DFT results

ScYS2 (space group P4/mmm, no. 123) by r2SCAN (remark: doubtful: it includes the strain energy of another functional's geometry) -> YS–ScS mixing energy (Fm-3m endmembers as reference) 39.19 meV per atom